Simulation summary

We ran rev-vdW-DF2 on the dissociation step SiI₃OH(a) → SiI₃(a) + OH(a) on the Si-terminated (101̄1) slab of hexagonal MoSi₂ (remark: this method missed its lab check; the surface itself rearranges) and found that its transition-state energy relative to the adsorbed reactant is 0.77 eV and its transition-state energy relative to the gas-phase reactant is -0.05 eV. When RuOF₄* → RuF₄* + O* on Ru(0001) precovered with 7.9 NH/nm² (lateral cell area: 1.02 nm²) is calculated with r2SCAN+rVV10//rev-vdW-DF2 (remark: the same calculation in rev-vdW-DF2 missed its lab check on clean surfaces' barriers; the layer rearranges into a higher form than its reference, and a lower one may exist), the transition-state energy relative to the adsorbed reactant is 0.66 eV, the transition-state energy relative to the gas-phase reactant is -4.56 eV and the transition-state energy relative to that on the clean surface, both referenced to the gas phase is 0.82 eV. We ran RPBE//rev-vdW-DF2 on the reaction AlH(dmap)* → Al(dmap)* + H* on Al/Cu-terminated η2-CuAl(001) (axes b < c < a) (dmap: 1-dimethylamino-2-propoxide) and found that its transition-state energy relative to the adsorbed reactant is 0.64 eV. When CHCHCH* → C₂H₂* + CH* on Rh(100) is calculated with optB88-vdW//rev-vdW-DF2 (remark: the same calculation in rev-vdW-DF2 missed its lab check), the transition-state energy relative to the adsorbed reactant is 1.03 eV. We ran optB88-vdW//rev-vdW-DF2 on Ir(CH₂CHCH₂)₃* dissociation to Ir(CH₂CHCH₂)₂(CH₂CCH₂)* + H* on O/Ir(111) with 7.4 O atoms/nm² (lateral cell area: 1.61 nm²) (remark: the same calculation in rev-vdW-DF2 missed its lab check on clean surfaces' barriers; the barrier may be far too high, as the path may not begin at the reactant's lowest pose) and found that its transition-state energy relative to the adsorbed reactant is 0.89 eV. We ran RPBE//rev-vdW-DF2 on CO_ad → Cad + O_ad on Si/Ti-terminated Ti₅Si₃(0001) (remark: the program warned about an electronic state) and found that its transition-state energy relative to the adsorbed reactant is 1.06 eV and its transition-state energy relative to the gas-phase reactant is -0.74 eV. We ran RPBE//rev-vdW-DF2 on the reaction Cu(P(CH3)3)(acac)* → Cu(acac)* + P(CH3)3* on Al-terminated θ-CuAl2(001) precovered with 2.7 CH3CH(CH2)CH3 per nm² (1.83 nm² cell, acac: acetylacetonate) (remark: the surface itself rearranges; a bond is so stretched that an adsorbate may be little more than its pieces; the layer rearranges into a higher form than its reference, and a lower one may exist; an adsorbed state may be short-lived; it may split as it lands; the saddle has no imaginary mode on a rigid slab; the search may have missed a lower arrangement of the layer; further bonds break past the saddle) and found that its transition-state energy relative to the adsorbed reactant is 1.12 eV. We ran r2SCAN+rVV10//rev-vdW-DF2 on the reaction MoCl5* → MoCl4* + Cl* on Mo(110) precovered with 5.3 CO per nm² (1.12 nm² cell) (remark: the same calculation in rev-vdW-DF2 missed its lab check on clean surfaces' barriers; an adsorbed state may be short-lived; it may split as it lands) and found that its transition-state energy relative to the adsorbed reactant is 0.20 eV. When the reaction CHCCHC* → 2 CHC* on Ni/Si-terminated NiSi(010) (axes b < a < c) is calculated with RPBE//rev-vdW-DF2 (remark: the surface itself rearranges), the transition-state energy relative to the adsorbed reactant is 1.32 eV. When the decomposition of surface-bound SiH₂Cl₂ to surface-bound SiH₂Cl and Cl on Si-terminated CoSi₂(111) bearing a Cp precoverage of 4.0 per nm² (lateral cell area: 1.49 nm²) is calculated with r2SCAN+rVV10//rev-vdW-DF2 (remark: the same calculation in rev-vdW-DF2 missed its lab check on clean surfaces' barriers; the layer has a lower arrangement that the search missed; the barrier may be too low, as DFT didn't follow the whole path), the transition-state energy relative to the adsorbed reactant is 1.82 eV and the transition-state energy relative to the gas-phase reactant is 1.38 eV. When the reaction Ti(CH3)2Cp2* → Ti(CH3)Cp2* + CH3* on Si-terminated C54-TiSi2(111) precovered with 7.7 CH3 per nm² (1.82 nm² cell) is calculated with r2SCAN+rVV10//rev-vdW-DF2 (remark: the same calculation in rev-vdW-DF2 missed its lab check on clean surfaces' barriers; the surface itself rearranges), the transition-state energy relative to the adsorbed reactant is 1.14 eV, the transition-state energy relative to the gas-phase reactant is 0.52 eV and the transition-state energy relative to that on the clean surface, both referenced to the gas phase is 1.14 eV. We ran r2SCAN+rVV10//rev-vdW-DF2 on the reaction AlH(CH3)2* → AlH(CH3)* + CH3* on Al-terminated RuAl(100) precovered with 1.9 dmbd per nm² (1.61 nm² cell, dmbd: 2,3-dimethylbutadiene) (remark: the same calculation in rev-vdW-DF2 missed its lab check on clean surfaces' barriers) and found that its transition-state energy relative to the adsorbed reactant is 0.88 eV and its transition-state energy relative to the gas-phase reactant is -1.14 eV. When the dissociation of SiI₃N(CH₃)₂* into SiI₂N(CH₃)₂* and I* on the Si-terminated HfSi(210) surface (lattice parameters b < c < a) is calculated with RPBE//rev-vdW-DF2 (remark: an adsorbate has partly split; it probably has a faster way to split; further bonds break past the saddle), the transition-state energy relative to the adsorbed reactant is 0.13 eV. We ran RPBE//rev-vdW-DF2 on Al(C₂H₅)₂Cl* → Al(C₂H₅)₂* + Cl* on the Al-terminated NiAl(100) surface and found that its transition-state energy relative to the adsorbed reactant is 0.12 eV and its transition-state energy relative to the gas-phase reactant is -0.85 eV. We ran RPBE//rev-vdW-DF2 on the reaction Si3H8* → SiH3SiHSiH3* + H* on Co/Si-terminated CoSi(100) precovered with 3.4 CH2CHCH2 per nm² (1.17 nm² cell) (remark: the layer rearranges into a higher form than its reference, and a lower one may exist; it may split as it lands; the reactant is unbound in this method, so this means little) and found that its transition-state energy relative to the adsorbed reactant is 0.44 eV. When Si₃H₈* → SiH₃SiH₂SiH₂* + H* over Si-terminated Mo₃Si(110) in the presence of 3.7 N(CH₃)₂ per nm² (lateral cell area: 1.35 nm²) is calculated with RPBE//rev-vdW-DF2 (remark: the layer rearranges into a higher form than its reference, and a lower one may exist; an adsorbate has partly split; the search may have missed a lower arrangement of the layer), the transition-state energy relative to the adsorbed reactant is 0.32 eV. When the reaction cyclo[CH2CH2CH2CH2CH2]* → cyclo[CH2CH2CH2CH2CH]* + H* on Si-terminated Mo5Si3(110) is calculated with optB88-vdW//rev-vdW-DF2 (remark: the same calculation in rev-vdW-DF2 missed its lab check), the transition-state energy relative to the adsorbed reactant is 1.15 eV and the transition-state energy relative to the gas-phase reactant is 0.59 eV.